With HSE06 + spin-orbit coupling, we obtain for sample 1 of the junction between amorphous Ti0.50Si0.50 and the underlying Si with one Se atom in an interstice of the film (site 2, coordination shell of 2 Ti and 6 Si) a segregation energy with respect to a bulk site of -2.13 eV and an electron barrier height shift of 0.046 eV.
Calculations on the process in which HF and H2O jointly react with F(H3SiO)2Si-OSiH3 with CCSD(T) at the basis limit yield an activation barrier of 0.250 eV and an E(products) − E(reactants) of -0.124 eV.